Computed values

| crystal | symmetry | method | result |
|---|---|---|---|
| W3Ta | Cmcm | r2SCAN | rms displacement along one axis at 298 K (Ta) 0.047 Å; rms displacement along one axis at 298 K (W) 0.047 Å |
| Al5Bi3S12 | Ia-3d | r2SCAN | rms displacement along one axis at 298 K (Bi) 0.143 Å; rms displacement along one axis at 298 K (Al) 0.093 Å; rms displacement along one axis at 298 K (S) 0.091 Å |
| ZrGe2O6 | P-31m | r2SCAN | rms displacement along one axis at 298 K (Zr) 0.057 Å; rms displacement along one axis at 298 K (Ge) 0.053 Å; rms displacement along one axis at 298 K (O) 0.065 Å |
| platinum(II) sulfate | P4_2/m | r2SCAN | rms displacement along one axis at 298 K (Pt) 0.084 Å; rms displacement along one axis at 298 K (S) 0.084 Å; rms displacement along one axis at 298 K (O) 0.103 Å |
| CeRbS2 | R-3m | r2SCAN+rVV10 | rms displacement along one axis at 298 K (Rb) 0.126 Å; rms displacement along one axis at 298 K (Ce) 0.087 Å; rms displacement along one axis at 298 K (S) 0.097 Å |
| SnBiLaO6 | P-31c | r2SCAN | rms displacement along one axis at 298 K (La) 0.082 Å; rms displacement along one axis at 298 K (Bi) 0.068 Å; rms displacement along one axis at 298 K (Sn) 0.070 Å; rms displacement along one axis at 298 K (O) 0.092 Å |
| TbTlP2Se6 | P2_1 | r2SCAN+rVV10 | rms displacement along one axis at 298 K (Tl) 0.165 Å; rms displacement along one axis at 298 K (Tb) 0.107 Å; rms displacement along one axis at 298 K (P) 0.104 Å; rms displacement along one axis at 298 K (Se) 0.121 Å |
| α-europium(II) metaborate | - | r2SCAN | rms displacement along one axis at 298 K (Eu) 0.089 Å; rms displacement along one axis at 298 K (B) 0.093 Å; rms displacement along one axis at 298 K (O) 0.112 Å |
| SnCrAsO6 | P4_2nm | r2SCAN+U | rms displacement along one axis at 298 K (Cr) 0.052 Å; rms displacement along one axis at 298 K (Sn) 0.051 Å; rms displacement along one axis at 298 K (As) 0.049 Å; rms displacement along one axis at 298 K (O) 0.068 Å |
| In2Ba3P4 | C2/c | r2SCAN+rVV10 | rms displacement along one axis at 298 K (Ba) 0.117 Å; rms displacement along one axis at 298 K (In) 0.098 Å; rms displacement along one axis at 298 K (P) 0.103 Å |
| RbPSeS2 | Immm | r2SCAN+rVV10 | rms displacement along one axis at 298 K (Rb) 0.179 Å; rms displacement along one axis at 298 K (P) 0.142 Å; rms displacement along one axis at 298 K (Se) 0.159 Å; rms displacement along one axis at 298 K (S) 0.172 Å |
| PZT 25/75 | I4mm | r2SCAN | rms displacement along one axis at 298 K (Pb) 0.098 Å; rms displacement along one axis at 298 K (Zr) 0.067 Å; rms displacement along one axis at 298 K (Ti) 0.072 Å; rms displacement along one axis at 298 K (O) 0.094 Å |
| SrNaP3O9 | P-1 | r2SCAN | rms displacement along one axis at 298 K (Na) 0.127 Å; rms displacement along one axis at 298 K (Sr) 0.090 Å; rms displacement along one axis at 298 K (P) 0.082 Å; rms displacement along one axis at 298 K (O) 0.110 Å |
| Ni3PtO8B2 | C2/m | r2SCAN+U | rms displacement along one axis at 298 K (Ni) 0.065 Å; rms displacement along one axis at 298 K (Pt) 0.048 Å; rms displacement along one axis at 298 K (B) 0.066 Å; rms displacement along one axis at 298 K (O) 0.071 Å |
| scheelite-type lutetium vanadate | - | r2SCAN | rms displacement along one axis at 298 K (Lu) 0.065 Å; rms displacement along one axis at 298 K (V) 0.062 Å; rms displacement along one axis at 298 K (O) 0.081 Å |
| TiGa2O5 | C2/c | r2SCAN | rms displacement along one axis at 298 K (Ga) 0.070 Å; rms displacement along one axis at 298 K (Ti) 0.078 Å; rms displacement along one axis at 298 K (O) 0.076 Å |
| TlSe-type KInS2 | I4/mcm | r2SCAN | rms displacement along one axis at 298 K (K) 0.149 Å; rms displacement along one axis at 298 K (In) 0.116 Å; rms displacement along one axis at 298 K (S) 0.119 Å |
| MnCa4O5 | I4/m | r2SCAN+U | rms displacement along one axis at 298 K (Ca) 0.070 Å; rms displacement along one axis at 298 K (Mn) 0.099 Å; rms displacement along one axis at 298 K (O) 0.084 Å |
| Mo2Ca3Si3O12 | Ia-3d | r2SCAN+U | rms displacement along one axis at 298 K (Ca) 0.078 Å; rms displacement along one axis at 298 K (Mo) 0.057 Å; rms displacement along one axis at 298 K (Si) 0.059 Å; rms displacement along one axis at 298 K (O) 0.074 Å |
| SnBaTe2 | P2_1/c | r2SCAN+rVV10 | rms displacement along one axis at 298 K (Ba) 0.141 Å; rms displacement along one axis at 298 K (Sn) 0.158 Å; rms displacement along one axis at 298 K (Te) 0.143 Å |
| TaMnLaSrO6 | Pc | r2SCAN+U | rms displacement along one axis at 298 K (Sr) 0.084 Å; rms displacement along one axis at 298 K (La) 0.079 Å; rms displacement along one axis at 298 K (Mn) 0.075 Å; rms displacement along one axis at 298 K (Ta) 0.060 Å; rms displacement along one axis at 298 K (O) 0.089 Å |
| SnIn4MgSe8 | R3m | r2SCAN+rVV10 | rms displacement along one axis at 298 K (Mg) 0.128 Å; rms displacement along one axis at 298 K (In) 0.137 Å; rms displacement along one axis at 298 K (Sn) 0.151 Å; rms displacement along one axis at 298 K (Se) 0.128 Å |
| RhGaZn3O6 | R3m | r2SCAN | rms displacement along one axis at 298 K (Zn) 0.081 Å; rms displacement along one axis at 298 K (Ga) 0.068 Å; rms displacement along one axis at 298 K (Rh) 0.055 Å; rms displacement along one axis at 298 K (O) 0.076 Å |
| pseudocubic cadmium indium selenide | - | r2SCAN+rVV10 | rms displacement along one axis at 298 K (Cd) 0.136 Å; rms displacement along one axis at 298 K (In) 0.124 Å; rms displacement along one axis at 298 K (Se) 0.124 Å |
| Heusler GaTaNi2 | - | r2SCAN | rms displacement along one axis at 298 K (Ni) 0.107 Å; rms displacement along one axis at 298 K (Ta) 0.072 Å; rms displacement along one axis at 298 K (Ga) 0.079 Å |
| Ni5Si | Cmmm | r2SCAN | rms displacement along one axis at 298 K (Ni) 0.067 Å; rms displacement along one axis at 298 K (Si) 0.071 Å |
| Zn4Tm8Ba5O21 | I4/m | r2SCAN | rms displacement along one axis at 298 K (Ba) 0.080 Å; rms displacement along one axis at 298 K (Tm) 0.062 Å; rms displacement along one axis at 298 K (Zn) 0.072 Å; rms displacement along one axis at 298 K (O) 0.081 Å |
| Sr2PtH6 | Cmce | r2SCAN | rms displacement along one axis at 298 K (Sr) 0.096 Å; rms displacement along one axis at 298 K (Pt) 0.106 Å; rms displacement along one axis at 298 K (H) 0.169 Å |
| VMgSi2O6 | C2/c | r2SCAN+U | rms displacement along one axis at 298 K (Mg) 0.081 Å; rms displacement along one axis at 298 K (V) 0.063 Å; rms displacement along one axis at 298 K (Si) 0.063 Å; rms displacement along one axis at 298 K (O) 0.081 Å |
| GaNa2KO3 | Pnma | r2SCAN | rms displacement along one axis at 298 K (K) 0.137 Å; rms displacement along one axis at 298 K (Na) 0.120 Å; rms displacement along one axis at 298 K (Ga) 0.075 Å; rms displacement along one axis at 298 K (O) 0.109 Å |
| Na2PtTeO6 | P-31c | r2SCAN | rms displacement along one axis at 298 K (Na) 0.104 Å; rms displacement along one axis at 298 K (Pt) 0.064 Å; rms displacement along one axis at 298 K (Te) 0.066 Å; rms displacement along one axis at 298 K (O) 0.086 Å |
| FeBa12Si3S20 | Pm | r2SCAN+rVV10 | rms displacement along one axis at 298 K (Ba) 0.106 Å; rms displacement along one axis at 298 K (Fe) 0.094 Å; rms displacement along one axis at 298 K (Si) 0.089 Å; rms displacement along one axis at 298 K (S) 0.112 Å |